formula & space group & system & functional & remark & result \\
\hline
ruthenium (0001) surface, bare before adsorption, with 15.9 × 10¹⁴ O atoms/cm² adsorbed & - & 0.76 nm² cell & rev-vdW-DF2//r2SCAN+rVV10 & r2SCAN+rVV10 missed its lab check on level shifts & electron work function 6.47 eV; modification-induced work function change, ΔΦ 1.24 eV \\
bare monoclinic HfO2(-111) & - & C atom (in C4H10N; bonded to 3 H and C; one of 3 alike) of reacted SiH2(NHtBu)2 (split into C4H12NSi (on Hf and O) and C4H10N (on Hf)), coverage 0.76 per nm² & r2SCAN ΔSCF on r2SCAN+rVV10 geometries & its lab check passed, but had no case like this; other products may be lower & C 1s core-level binding energy (CLBE, from the surface's pre-adsorption vacuum level, aligned to one measured peak) 289.94 eV \\
aqueous [Al(C2H5O7P2)(H2O)4] & - & octahedral, singlet, ligand bound by 2 phosphoryl O, protonated at alcohol O and phosphoryl O; ligand, in any protonation state: 1-hydroxyethane-1,1-diphosphonate & ωB97M-V/SMD//B3LYP-D4 with 12 explicit outer waters & - & total IAO charge of the explicit outer hydration shell 0.29 e \\
OH-terminated hexagonal La2O3(0001) at a coverage of 10.0 OH nm⁻² & - & reaction OH* + BuSH → SBu* + H2O (BuSH = butanethiol), 1.20 nm² cell, gas at 10 Pa & transition-state theory on ωB97M-V//r2SCAN+rVV10 & not checked against measurements; an upper limit; the slab has a lower form; the surface has many forms, and lower ones may exist & Arrhenius activation energy for desorption of the gaseous product at 250 °C 0.66 eV; log10 of the desorption rate constant of the gaseous product in s⁻¹ at 250 °C 9.9 \\
SiO2/GaN (polar faces) & - & model's 60 Ga atoms bonded to four N in the GaN in a stack & PBEsol on HSE06 geometries & atoms' shifts narrowly missed their lab check; one small model of the interface & average initial-state gallium 2p core-level binding energy shift with respect to the mean line position within the GaN 0.01 eV; minimum initial-state Ga 2p core-level shift relative to the mean line inside the GaN -0.31 eV; maximum initial-state Ga 2p binding energy shift relative to the average line inside the GaN 0.36 eV \\
Al- and F-doped o-Hf0.5Zr0.5O2 (Pca2₁), Al on 12.5% of cation sites and F on 6.25% of anion sites & - & stress-free, one quasi-random Hf14Zr14Al4O60F4 cell, uniform polarization reversal through the tetragonal structure & r²SCAN & not checked against measurements; a more distorted form of the stress-free polar phase is lower; the tetragonal structure is distorted & ΔE_sw (switching barrier) 46.6 meV per formula unit; energy of the switched state relative to the initial state, with the dopant sites unchanged 34.3 meV per formula unit; switched charge density along c divided by two (P_s) 31.2 μC cm⁻² \\
hydrogenated amorphous silicon carbonitride (SiCN:H) with 39% H (modelled as Si36N22C28H54) & - & reaction Si-H + NH3 → Si-NH2 + H2 of one molecule with one Si-H bond, at one 1.49 Å bond picked as typical, with the attacked Si bonded to 1 H and 3 C, and the leaving H to 1 Si & r2SCAN+rVV10 & this method missed its lab check on reaction energies; the glass is a bond-switching model & ΔG_rxn (25 °C, gas-phase byproduct, each gas at 1 bar) -0.53 eV; ΔG_rxn (400 °C, gas-phase byproduct, each gas at 1 bar) -0.46 eV; ΔG_rxn (900 °C, gas-phase byproduct, each gas at 1 bar) -0.42 eV \\
beta-Al3Y & R-3m & r2SCAN structure & HSE06 & - & ρ₀λ product along a (constant mean free path approximation) 20.2 ×10⁻¹⁶ Ω m²; (ρ₀λ)_c, constant mean free path 18.0 ×10⁻¹⁶ Ω m²; resistivity times electron mean free path (same λ for all states, from the directional mean of the conductivity) 19.4 ×10⁻¹⁶ Ω m² \\